compound  case  theory  remark  ΔE vs. Pca2_1 [meV per formula unit]
tetragonal (P42/nmc) HfO2 co-doped with 6.25 at.% Al and 3.12 at.% Mo (cation basis)  zero stress, one Hf29Al2MoO64 special quasirandom structure (SQS)  DFT-PBEsol  the same calculation in r2SCAN+rVV10 missed its lab check; the tetragonal cell is distorted, and is tetragonal only on average  17.2
t-Hf0.25Zr0.75O2:Sr (P42/nmc) with 3.12% Sr on the cation sublattice and 1.56% charge-compensating V_O on the O sublattice  zero stress, one Zr24Hf7SrO63 special quasirandom structure (SQS)  DFT (r2SCAN)  the same calculation in r2SCAN+rVV10 missed its lab check  27.7
antipolar orthorhombic (Pbca) Hf0.75Zr0.25O2 with Sc on 12.5% of the cation sites and compensating vacancies on 3.12% of the O sites  stress-free, one quasi-random Hf21Zr7Sc4O62 cell  DFT-PBEsol  not checked against measurements  -4.6
tetragonal (P42/nmc) ZrO2 co-doped with 6.25 at.% Mg and 12.5 at.% Nb (cation basis)  zero stress, one Zr26Nb4Mg2O64 special quasirandom structure (SQS)  DFT (LDA)  the same calculation in r2SCAN+rVV10 missed its lab check  11.1
tetragonal (P42/nmc) ZrO2 co-doped with 6.25 at.% Sr and 12.5 at.% Ta (cation basis)  zero stress, one Zr26Ta4Sr2O64 special quasirandom structure (SQS)  DFT-PBEsol  the same calculation in r2SCAN+rVV10 missed its lab check; the tetragonal cell is distorted, and is tetragonal only on average  10.3
germanium and titanium co-doped Hf0.5Zr0.5O2, monoclinic P21/c polymorph, 3.12% and 3.12% of cation sites respectively  zero stress, one Hf15Zr15GeTiO64 special quasirandom structure (SQS)  HSE06 on r2SCAN+rVV10 geometries  not checked against measurements  -64.7
barium- and tungsten-codoped HfO2, space group Pbcn (No. 60), cation-site fractions 6.25% Ba and 6.25% W  zero stress, one Hf28Ba2W2O64 special quasirandom structure (SQS)  r2SCAN+rVV10  not checked against measurements  7.8
tetragonal (P42/nmc) HfO2 co-doped with 3.12 at.% Si and 3.12 at.% Ce (cation basis)  zero stress, one Hf30SiCeO64 special quasirandom structure (SQS)  DFT (LDA)  the same calculation in r2SCAN+rVV10 missed its lab check; the tetragonal cell is distorted, and is tetragonal only on average  6.5
Al-doped antipolar orthorhombic Pbca Hf0.25Zr0.75O2 with 12.5% Al on the cation sites and 3.12% charge-compensating O vacancies on the O sites  zero stress, one Zr21Hf7Al4O62 special quasirandom structure (SQS)  HSE06 on r2SCAN+rVV10 geometries  not checked against measurements; a more distorted form of the stress-free polar phase is lower  17.1
t-phase Hf0.5Zr0.5O2 (P42/nmc) doped with 3.12% Al (cation-site basis) and 1.56% H (anion-site basis)  zero stress, one Zr16Hf15AlO63H special quasirandom structure (SQS)  DFT-PBEsol  the same calculation in r2SCAN+rVV10 missed its lab check  37.0
non-polar orthorhombic (Pbcn) Hf0.5Zr0.5O2 with N on 3.12% of the anion sites and F on 3.12% of the anion sites  stress-free, one quasi-random Hf16Zr16O60N2F2 cell  r2SCAN+rVV10  not checked against measurements  108.4
antipolar HfO2 (orthorhombic, Pbca, No. 61) with site occupancies of 6.25% Al (cation) and 3.12% H (anion)  zero stress, one Hf30Al2O62H2 special quasirandom structure (SQS)  r2SCAN+rVV10  not checked against measurements  -0.9